Calculated properties

According to r2SCAN+rVV10, La5TeS4 in Immm has a bare intraband plasma frequency ħω_p of 4.86 eV, an unscreened plasma energy (minimum over polarisation directions) of 4.53 eV, a position of the lowest plasmon resonance of 11.46 eV, a −ε_1/ε_2 at 633 nm of 1.0, a solar-weighted absorptance of an optically thick sample of 41 % and a T_lum (film thickness 10 nm) of 75 %.